Calculated properties

| Formula | System | Theory | Remark | ΔE_ads of the pre-reaction complex (negative when bound) [eV] | ΔE from infinitely separated reactants to infinitely separated products [eV] | net energy change for adsorption plus surface reaction, starting from separated reactants and excluding product desorption [eV] | Desorption energy E_des of the gaseous product [eV] |
|---|---|---|---|---|---|---|---|
| β-Si3N4(0001) with respective NH2 and NH surface densities of 6.0 and 6.0 nm⁻² | reaction N-H* + SnCl4 → N-SnCl3* + HCl (first ligand exchange), in-plane supercell area of 1.50 nm² | RPBE//r2SCAN+rVV10 | not checked against measurements | 0.09 | 0.74 | 1.22 | -0.48 |